Calculated properties

DFT-HSE06 predicts that Al_La–V_O in hexagonal La2O3 (charge -2, spin 1, on the O site with 4 La at a mean 2.39 Å, about C1 symmetry, nucleus: La with 7 O at 2.32 to 2.73 Å, 6.76 Å from the atom with the most spin) (remark: hardly checked against measurements for such a metal; the ground state is unsure; probably depends on the cell's size; the orbital term is left out, and may be large; the isotropic part lacks core polarization) has a ¹³⁹La Fermi contact hyperfine coupling of 16.0 MHz and an anisotropic ¹³⁹La hyperfine coupling constant b (A∥ = a + 2b) of -0.28 MHz.